First-principles data

Crystal, Case, Functional, Remark, "Intrinsic coercive field from the maximum slope of the switching path, forward [MV/cm]", "Backward-switching intrinsic E_c, from the steepest gradient of the energy–polarization path [MV/cm]"
wurtzite AlN with Zn on 4.17% of the cation sites and Ti on 4.17% of the cation sites, "stress-free, one quasi-random Al44Zn2Ti2N48 cell, uniform polarization reversal through the layered hexagonal structure", PBEsol, the same calculation in r2SCAN+rVV10 missed its lab check; real films switch at far lower fields, 24.6, 24.3
Pca2_1 HfO2:Y with 6.25% Y on the cation sublattice and 1.56% compensating plus 1.56% uncompensated V_O on the O sublattice, "cell relaxed to zero stress, single Hf30Y2O62 SQS, all units switched together through Pbcm, oxygen penetrating the cation planes", r2SCAN+rVV10, this method missed its lab check; real films switch at far lower fields, 18.6, 17.1
"ZrO2 (polar orthorhombic, No. 29) doped with Al and Ta on 3.12% and 3.12% of the cation sites respectively", "cell relaxed to zero stress, single Zr30AlTaO64 SQS, all units switched together through Pbcm, oxygen penetrating the cation planes", r2SCAN, the same calculation in r2SCAN+rVV10 missed its lab check; real films switch at far lower fields, 13.6, 13.7
polar Pca2₁ Hf0.5Zr0.5O2 containing La on 6.25% of cation sites together with compensating O-site vacancies on 1.56% of O sites, "(001)-oriented film at +2% epitaxial strain, biaxial, one Hf15Zr15La2O63 special quasirandom structure, uniform switching through the Pbcm phase, oxygen ions passing through the cation planes", PBEsol, the same calculation in r2SCAN+rVV10 missed its lab check; real films switch at far lower fields, 15.8, 15.6
polar orthorhombic (Pca21) ZrO2 with Gd on 6.25% of the cation sites and Ta on 6.25% of the cation sites, "stress-free, one quasi-random Zr28Gd2Ta2O64 cell, uniform polarization reversal through the tetragonal structure", PBEsol, the same calculation in r2SCAN+rVV10 missed its lab check; probably an upper bound; real films switch at far lower fields, 10.3, 9.2
Be-substituted wurtzite Zn0.67Mg0.33O (8.33% cation-site substitution), "zero stress, single Zn28Mg16Be4O48 SQS, homogeneous polarization switching via the nonpolar h-BN-like phase", r2SCAN+rVV10, this method missed its lab check; real films switch at far lower fields, 13.8, 14.3
wurtzite AlN with Mg on 4.17% of the cation sites and O on 4.17% of the anion sites, "stress-free, one quasi-random Al46Mg2N46O2 cell, uniform polarization reversal through the layered hexagonal structure", PBEsol, the same calculation in r2SCAN+rVV10 missed its lab check; real films switch at far lower fields, 25.2, 25.3
Gd-substituted wurtzite Ga0.75Sc0.25N (12.5% cation-site substitution), "zero stress, single Ga30Sc12Gd6N48 SQS, homogeneous polarization switching via the nonpolar h-BN-like phase", r2SCAN, the same calculation in r2SCAN+rVV10 missed its lab check; real films switch at far lower fields, 19.2, 19.7
polar Pca2₁ ZrO2 containing Zn on 3.12% of cation sites together with compensating O-site vacancies on 1.56% of O sites, "σ = 0, one Zr31ZnO63 SQS supercell, coherent polarization reversal with polar/spacer layer exchange", r2SCAN, the same calculation in r2SCAN+rVV10 missed its lab check; real films switch at far lower fields, 8.4, 6.2
gadolinium- and gallium-doped Pca2_1 ZrO2 with the two dopants on 3.12% and 3.12% of the cation sites respectively and 1.56% of the O sites vacant for charge compensation, "cell relaxed to zero stress, single Zr30GdGaO63 SQS, all units switched together via the tetragonal structure", r2SCAN, the same calculation in r2SCAN+rVV10 missed its lab check; real films switch at far lower fields, 5.4, 4.1
wurtzite GaN with Yb on 33.3% of the cation sites, "stress-free, one quasi-random Ga32Yb16N48 cell, uniform polarization reversal through the layered hexagonal structure", LDA, the same calculation in r2SCAN+rVV10 missed its lab check; real films switch at far lower fields, 21.1, 21.2
polar orthorhombic (Pca21) ZrO2 with Sn on 18.8% of the cation sites, "stress-free, one quasi-random Zr26Sn6O64 cell, uniform polarization reversal through the tetragonal structure", PBEsol, the same calculation in r2SCAN+rVV10 missed its lab check; real films switch at far lower fields, 10.0, 8.3
lanthanum- and titanium-doped Pca2_1 ZrO2 with the two dopants on 6.25% and 3.12% of the cation sites respectively and 1.56% of the O sites vacant for charge compensation, "σ = 0, one Zr29La2TiO63 SQS supercell, coherent polarization reversal with polar/spacer layer exchange", r2SCAN+rVV10, this method missed its lab check; real films switch at far lower fields, 7.1, 7.3
polar orthorhombic (Pca21) ZrO2 with Y on 3.12% of the cation sites and F on 1.56% of the anion sites, "stress-free, one quasi-random Zr31YO63F cell, uniform polarization reversal through the tetragonal structure", r2SCAN, the same calculation in r2SCAN+rVV10 missed its lab check; real films switch at far lower fields, 10.0, 9.7
B-substituted wurtzite Al0.67Sc0.33N (8.33% cation-site substitution), "uniform switching path through layered-hexagonal, (0001) film, ε_biax = -2%, one quasirandom Al28Sc16B4N48 cell", r2SCAN+rVV10, this method missed its lab check; real films switch at far lower fields, 25.9, 42.5
polar orthorhombic (Pca21) HfO2 with Ba on 3.12% of the cation sites and compensating vacancies on 1.56% of the O sites, "(001) film at -1% biaxial strain, one quasi-random Hf31BaO63 cell, uniform polarization reversal through the tetragonal structure", LDA, the same calculation in r2SCAN+rVV10 missed its lab check; real films switch at far lower fields, 16.7, 9.2
Sr-substituted wurtzite ZnO (4.17% cation-site substitution), "zero stress, single Zn46Sr2O48 SQS, homogeneous polarization switching via the nonpolar h-BN-like phase", LDA, the same calculation in r2SCAN+rVV10 missed its lab check; real films switch at far lower fields, 20.3, 20.4
polar orthorhombic (Pca21) ZrO2 with Si on 3.12% of the cation sites and uncompensated vacancies on 3.12% of the O sites, "stress-free, one quasi-random Zr31SiO62 cell, uniform polarization reversal through the tetragonal structure", PBEsol, the same calculation in r2SCAN+rVV10 missed its lab check; real films switch at far lower fields, 9.2, 7.3
Pca2₁ HfO2 with 6.25% Si on the cation sites, "cell relaxed to zero stress, single Hf30Si2O64 SQS, all units switched together via the tetragonal structure", r2SCAN+rVV10, this method missed its lab check; the tetragonal structure is distorted; real films switch at far lower fields, 11.4, 21.3
gadolinium- and silicon-doped Pca2_1 ZrO2 with the two dopants on 6.25% and 3.12% of the cation sites respectively and 1.56% of the O sites vacant for charge compensation, "cell relaxed to zero stress, single Zr29Gd2SiO63 SQS, all units switched together through Pbcm, oxygen penetrating the cation planes", r2SCAN+rVV10, this method missed its lab check; real films switch at far lower fields, 15.6, 17.4
Pca2₁ ZrO2, "(111)-oriented film under +2% epitaxial (biaxial) strain, coherent switching in which polar and spacer layers interchange", r2SCAN, the same calculation in r2SCAN+rVV10 missed its lab check; another path to the same state is lower; real films switch at far lower fields, 11.4, 11.8
Pca2₁ HfO2 with 25% Zr on the cation sites, "σ = 0, one Hf24Zr8O64 SQS supercell, coherent polarization reversal with polar/spacer layer exchange", PBEsol, the same calculation in r2SCAN+rVV10 missed its lab check; another path to the same state is lower; real films switch at far lower fields, 16.9, 16.9
Sc-substituted wurtzite GaN (50% cation-site substitution), "zero stress, single Ga24Sc24N48 SQS, homogeneous polarization switching via the nonpolar h-BN-like phase", LDA, the same calculation in r2SCAN+rVV10 missed its lab check; real films switch at far lower fields, 6.7, 6.6
polar orthorhombic (Pca21) HfO2 with Sc on 12.5% of the cation sites and Nb on 12.5% of the cation sites, "stress-free, one quasi-random Hf24Sc4Nb4O64 cell, uniform polarization reversal through the tetragonal structure", r2SCAN+rVV10, this method missed its lab check; real films switch at far lower fields, 15.0, 16.7
Pca2₁ HfO2, "(001) film, biaxial strain ε = -3%, uniform switching, oxygen passing through the cation planes via the Pbcm structure", PBEsol, the same calculation in r2SCAN+rVV10 missed its lab check; real films switch at far lower fields, 18.1, 18.0
Pca2₁ Hf0.5Zr0.5O2 with 6.25% Ge on the cation sites, "(111)-oriented film at -1% epitaxial strain, biaxial, one Hf15Zr15Ge2O64 special quasirandom structure, uniform switching through the Pbcm phase, oxygen ions passing through the cation planes", PBEsol, the same calculation in r2SCAN+rVV10 missed its lab check; real films switch at far lower fields, 16.9, 17.3
Pca2₁ Hf0.75Zr0.25O2 with an uncompensated oxygen-vacancy concentration of 3.12% of the O sublattice, "cell relaxed to zero stress, single Hf24Zr8O62 SQS, all units switched together through Pbcm, oxygen penetrating the cation planes", r2SCAN, the same calculation in r2SCAN+rVV10 missed its lab check; real films switch at far lower fields, 16.3, 16.2
polar orthorhombic (Pca21) HfO2 with Si on 3.12% of the cation sites and uncompensated vacancies on 1.56% of the O sites, "stress-free, one quasi-random Hf31SiO63 cell, uniform polarization reversal through the tetragonal structure", r2SCAN, the same calculation in r2SCAN+rVV10 missed its lab check; real films switch at far lower fields, 12.7, 12.4
Pca2₁ Hf0.5Zr0.5O2, "biaxially strained (-3%) (111) film, single Hf16Zr16O64 SQS, coherent polarization reversal through the tetragonal structure", r2SCAN, the same calculation in r2SCAN+rVV10 missed its lab check; the tetragonal structure is distorted; real films switch at far lower fields, 13.7, 11.6
Y-substituted wurtzite AlN (16.7% cation-site substitution), "uniform switching path through layered-hexagonal, (0001) film, ε_biax = +1%, one quasirandom Al40Y8N48 cell", r2SCAN+rVV10, this method missed its lab check; real films switch at far lower fields, 29.4, 29.0
wurtzite Al0.83Sc0.17N with Y on 4.17% of the cation sites, "stress-free, one quasi-random Al38Sc8Y2N48 cell, uniform polarization reversal through the layered hexagonal structure", r2SCAN+rVV10, this method missed its lab check; real films switch at far lower fields, 21.4, 21.4
wurtzite AlN with 12.5% Zn and 12.5% Hf on the cation sublattice, "zero stress, single Al36Zn6Hf6N48 SQS, homogeneous polarization switching via the nonpolar h-BN-like phase", r2SCAN, the same calculation in r2SCAN+rVV10 missed its lab check; real films switch at far lower fields, 22.1, 22.6